First-principles data

Calculations on a neutral Hf vacancy in Zr2HfSiO8 [Cmmm] (48-atom cell) with GGA-PBE yield a mean radial displacement of the defect's first coordination shell (positive outward) of 0.173 angstrom and a maximum change in position of a host atom of 0.314 angstrom.

Calculations on a sheet of Ga2SeS [P3m1] (4 layers) with HSE06@PBE yield a computed E$_g$ of 1.96 eV.

Calculations on Hf on the Zr site ($\mathrm{Hf_{Zr}}$) in C15 ZrV$_2$ [Fd$\bar{3}$m, no. 227] (1/8 substitution) with GGA-PBEsol yield a DOS near E$_F$ (about ±0.4 eV) of 1.816 states/eV per atom.

Calculations on the (001) surface of Ag2CO3 [P21/m] (15.0 Å film) with GGA-PBE yield a computed minimum direct band gap of 0.892 eV.